Calculated properties

DD-r2SCAN run on tetragonal germanium dioxide, F–vacancy pair moving on the O sublattice, path: the lowest for long-range travel, charge +1 (remark: not checked against measurements) finished: migration barrier = 3.83 eV
DFT-PBEsol run on bcc tungsten, Mg–vacancy pair moving on the W sublattice, path: the lowest for long-range travel finished: migration barrier = 1.77 eV
DFT (r2SCAN) run on atomic Ni adsorbed on the Si-terminated (101) facet of NiSi (structure type MnP), most stable rearrangement of the surface atoms found with 1×1 periodicity (remark: this method missed its lab check on pure metals' adatoms; may depend on the cell's size; this form of the face wouldn't be stable in equilibrium) finished: migration barrier (along [010]) = 0.63 eV, activation energy of diffusion, formation plus migration (along [010], stoichiometric crystal at 300 °C) = 0.80 eV, migration barrier counted from the lowest metastable state on its path (along [010]) = 0.43 eV, migration barrier (across [010]) = 1.30 eV, activation energy of diffusion, formation plus migration (across [010], stoichiometric crystal at 300 °C) = 1.47 eV
DFT (r2SCAN) run on MoSi2 in I4/mmm, Ru migration by the vacancy mechanism, on Mo's site, paired with a vacancy of Mo (remark: not checked against measurements; an upper bound; activation energies built on it missed their lab check) finished: migration barrier (within the (001) plane) = 6.32 eV, upper bound on the migration barrier (in all three dimensions) = 8.29 eV, top of the highest hop in which the guest moves (above the lowest guest-vacancy pair) = 5.12 eV
DFT (r2SCAN) run on cubic TaC (tantalum carbide) in Fm3̄m, Co diffusion via vacancies, substitutional on the C site, paired with V_C (remark: not checked against measurements; activation energies built on it missed their lab check) finished: migration barrier (in all three dimensions) = 2.59 eV, top of the highest hop in which the guest moves (above the lowest guest-vacancy pair) = 1.77 eV
HSE06 on r2SCAN geometries run on MoN in Pnma, Cu migration by the interstitial mechanism, axes b < c < a (remark: not checked against measurements; the perfect host can distort, which makes this less sure; a hybrid on so coarse a k-mesh is unreliable in a metal) finished: migration barrier (along [010]) = 2.11 eV
RPBE run on RuAl in Pm-3m, interstitial Ru (remark: the same calculation in r2SCAN missed its lab check on diffusion in compounds; uses lower magnetic states in which it wasn't relaxed) finished: migration barrier = 0.09 eV, activation energy of diffusion, formation plus migration (stoichiometric crystal at 300 °C) = 5.09 eV
PBEsol on r2SCAN geometries run on Ti2AlC in P63/mmc, Ag migration by the interstitial mechanism (remark: not checked against measurements) finished: migration barrier (within the (001) plane) = 0.29 eV, upper bound on the migration barrier (in all three dimensions) = 7.80 eV, solution energy at the highest saddle (against bulk Ag) = 1.43 eV
RPBE run on diffusion of the Cu self-interstitial along the coincidence interface of Al-terminated θ-CuAl2(001) with O-terminated α-quartz SiO2(0001), 3:5 heterointerface supercell, azimuthal angle 15°, misfit strain of 3.5% and -0.4% accommodated in SiO₂ (remark: the same calculation in r2SCAN missed its lab check; an idealized interface) finished: migration barrier (along [010]) = 1.01 eV, migration barrier (along [-100]) = 1.01 eV, migration barrier in the easiest direction minus the bulk's = 0.41 eV, migration barrier in the easiest direction minus the bulk's, plus the segregation energy = -0.62 eV
DFT (r2SCAN) run on 3C-silver, Fᵢ diffusion, path: the lowest for long-range travel finished: migration barrier = 0.30 eV
RPBE run on Ni self-interstitial diffusion along the Σ5(210)[001] symmetric tilt grain boundary of CsCl-type NiAl (remark: not checked against measurements) finished: migration barrier (along [001]) = 0.41 eV, migration barrier (along [1-20]) = 1.11 eV, migration barrier in the easiest direction minus the bulk's = 0.23 eV, migration barrier in the easiest direction minus the bulk's, plus the segregation energy = -2.51 eV
hybrid DFT (HSE06) run on alpha-quartz silica in P3₂21, S–vacancy pair moving on the O sublattice, path: the lowest for long-range travel along one line, charge 0 (remark: not checked against measurements) finished: migration barrier = 5.08 eV
DFT-PBEsol run on orthorhombic YSi (yttrium monosilicide) in Cmcm, interstitial Si (remark: the same calculation in r2SCAN missed its lab check on diffusion in compounds; a lower path may exist) finished: migration barrier (along a) = 1.32 eV, activation energy of diffusion, formation plus migration (along a, stoichiometric crystal at 300 °C) = 4.18 eV, migration barrier (along b) = 1.32 eV, activation energy of diffusion, formation plus migration (along b, stoichiometric crystal at 300 °C) = 4.18 eV, migration barrier (along c) = 0.89 eV, activation energy of diffusion, formation plus migration (along c, stoichiometric crystal at 300 °C) = 3.75 eV
DFT (r2SCAN) run on single molybdenum adatom on the (110) surface of body-centered cubic molybdenum, bulk-terminated surface (remark: this method missed its lab check) finished: migration barrier (along [001]) = 0.58 eV, activation energy of diffusion, formation plus migration (along [001]) = 1.76 eV, migration barrier (across [001]) = 0.58 eV, activation energy of diffusion, formation plus migration (across [001]) = 1.76 eV
RPBE run on LuSi in Cmcm, interstitial Lu (remark: the same calculation in r2SCAN missed its lab check on diffusion in compounds; its lowest form is Lu on Si's site plus Si interstitial) finished: migration barrier (along c) = 1.54 eV, activation energy of diffusion, formation plus migration (along c, stoichiometric crystal at 300 °C) = 7.70 eV, migration barrier counted from the lowest metastable state on its path (along c) = 0.99 eV
DFT-PBEsol run on surface Si vacancy on Si/Ti-terminated TiSi(101) (FeB structure), unreconstructed surface, lowest-energy termination (remark: the same calculation in r2SCAN missed its lab check on pure metals' adatoms) finished: migration barrier (along [010]) = 1.49 eV, activation energy of diffusion, formation plus migration (along [010], stoichiometric crystal at 300 °C) = 2.01 eV, migration barrier (across [010]) = 1.80 eV, activation energy of diffusion, formation plus migration (across [010], stoichiometric crystal at 300 °C) = 2.32 eV
optB86b-vdW on r2SCAN geometries run on hexagonal TaSi₂ (tantalum disilicide) in P6₂22, Mn diffusion via vacancies, substitutional on the Ta site, paired with V_Ta (remark: not checked against measurements; an upper bound; a lower path may be missing; activation energies built on it missed their lab check) finished: migration barrier (along [001]) = 5.60 eV, upper bound on the migration barrier (in all three dimensions) = 5.74 eV, top of the highest hop in which the guest moves (above the lowest guest-vacancy pair) = 3.19 eV
DD-PBE0 run on diffusion of the O vacancy along the (-101) twin boundary in monoclinic HfO2, charge state +2 (remark: not checked against measurements; no finite-size charge correction) finished: migration barrier (along [010]) = 1.66 eV, migration barrier (along [-10-1]) = 1.27 eV, migration barrier in the easiest direction minus the bulk's = 0.44 eV
DFT-PBEsol run on the Nb adatom on Al-terminated D022 Al3Nb(103), ideal cut, lowest-energy termination (remark: the same calculation in r2SCAN missed its lab check on pure metals' adatoms; its lowest form is Nb on Al's site plus Al adatom; uses lower magnetic states in which it wasn't relaxed; this ideal face wouldn't be stable in equilibrium) finished: migration barrier (along [010]) = 1.19 eV, activation energy of diffusion, formation plus migration (along [010], stoichiometric crystal at 300 °C) = 2.57 eV, saddle-point energy relative to the unreconstructed defect (along [010]) = 0.82 eV
RPBE run on Zr3Al in Pm-3m, Zr vacancy (remark: the same calculation in r2SCAN missed its lab check on diffusion in compounds) finished: migration barrier = 1.00 eV, activation energy of diffusion, formation plus migration (stoichiometric crystal at 300 °C) = 2.96 eV
hybrid DFT (HSE06) run on monoclinic HfZrO₄ (HZO) in Pc, Asᵢ diffusion, an ordered alloy, path: the lowest for long-range travel along one line, charge -1 (remark: not checked against measurements) finished: migration barrier = 0.69 eV
hybrid DFT (HSE06) run on α-alumina, N–vacancy pair moving on the O sublattice, path: the lowest for long-range travel, charge +1 (remark: not checked against measurements) finished: migration barrier = 2.63 eV
DFT (r2SCAN) run on tetragonal CuAl₂ (copper dialuminide) in I4/mcm, V_Cu-V_Al divacancy (remark: this method missed its lab check on diffusion in compounds) finished: migration barrier (along c) = 0.63 eV, activation energy of diffusion, formation plus migration (along c, stoichiometric crystal at 300 °C) = 2.63 eV
DFT (r2SCAN) run on cubic ZrC (zirconium carbide) in Fm3̄m, Cu diffusion via vacancies, substitutional on the Zr site, paired with V_Zr (remark: not checked against measurements; a lower path may be missing; activation energies built on it missed their lab check) finished: migration barrier (in all three dimensions) = 4.04 eV, top of the highest hop in which the guest moves (above the lowest guest-vacancy pair) = 1.84 eV
RPBE run on θ-tantalum nitride in P6̄m2, Mg–vacancy pair moving on the Ta sublattice, path: the lowest for long-range travel within one plane (remark: not checked against measurements) finished: migration barrier = 3.12 eV, migration volume (positive if pressure raises the barrier) = 0.1 Å³, slope of the migration barrier with tensile biaxial strain in the (001) plane = -43 meV/%, slope of the migration barrier with tensile strain under uniaxial stress along [100] (minimum over orientations) = -47 meV/%, slope of the migration barrier with tensile strain under uniaxial stress along [100] (maximum over orientations) = 39 meV/%
DFT (r2SCAN) run on Rh in Fm-3m, Rh migration by the vacancy mechanism, path: a nearest-neighbour hop finished: migration barrier = 1.87 eV
DFT-PBEsol run on beta-gallium oxide in C2/m, N–vacancy pair moving on the O sublattice, path: the lowest for long-range travel along one line, charge +1 (remark: not checked against measurements) finished: migration barrier = 2.26 eV
RPBE on r2SCAN geometries run on cubic Nb (niobium) in Im3̄m, Co diffusion via vacancies, substitutional on the Nb site, paired with V_Nb (remark: not checked against measurements) finished: migration barrier (in all three dimensions) = 1.39 eV, top of the highest hop in which the guest moves (above the lowest guest-vacancy pair) = 1.39 eV, solute-vacancy binding energy (positive if they attract) = 0.30 eV
DFT (r2SCAN) run on zinc-blende InP in F-43m, Ge migration by the interstitial mechanism, path: the lowest for long-range travel, charge +2 finished: migration barrier = 1.29 eV
PBEsol on r2SCAN geometries run on hexagonal TiB₂ (titanium diboride) in P6/mmm, Ni diffusion via vacancies, substitutional on the Ti site, paired with V_Ti (remark: not checked against measurements; an upper bound; activation energies built on it missed their lab check) finished: migration barrier (within the (001) plane) = 4.92 eV, upper bound on the migration barrier (in all three dimensions) = 8.74 eV, top of the highest hop in which the guest moves (above the lowest guest-vacancy pair) = 1.57 eV
PBEsol on r2SCAN geometries run on CoSi2 in Fm-3m, Ti migration by the interstitial mechanism (remark: not checked against measurements) finished: migration barrier (in all three dimensions) = 3.11 eV, solution energy at the highest saddle (against bulk Ti) = 1.92 eV
PBEsol on r2SCAN geometries run on tetragonal TiTaN₂ in I4₁/amd, Al diffusion via vacancies, ordered compound, not a random alloy, X_N–V_N pair (X = migrating atom) (remark: not checked against measurements; activation energies built on it missed their lab check) finished: migration barrier (along [010]) = 1.92 eV, upper bound on the migration barrier (in all three dimensions) = 1.96 eV, top of the highest hop in which the guest moves (above the lowest guest-vacancy pair) = 1.00 eV